Computed values

At the HISS level, orthorhombic Lu2S2Te (Immm) shows an average electron effective mass of 0.34 m₀.
At the r2SCAN+D3(BJ) level, monoclinic ordered W0.6Mo0.4S1.2Se0.8 (Cm) (remark: doubtful) shows an average electron effective mass of 0.64 m₀.
According to GGA-PBEsol, monoclinic Na2AlScSe4 (P2/m) has an average electron effective mass of 0.41 m₀.
At the r2SCAN meta-GGA level, orthorhombic ordered PbSe0.25Te0.5S0.25 (Cmmm) (remark: doubtful) shows an average electron effective mass of 0.17 m₀.